DFT results

hydroxylated α-Al2O3(0001) surface with 15.3 nm⁻² of bridging OH, reaction O-H* + SnMe(NMe2)3 → O-SnMe(NMe2)2* + HNMe2 (first ligand exchange), 1.37 nm² cell by r2SCAN+rVV10 (remark: other bonds change too) -> final length of the Sn-O bond formed in the reaction 1.95 angstrom
α-cristobalite SiO2(101) surface with 4.9 single silanol groups/nm², reaction O-H* + SnEt4 → O-SnEt3* + C2H6 (first ligand exchange), 1.63 nm² cell by r2SCAN+rVV10 -> final length of the Sn-O bond formed in the reaction 2.03 angstrom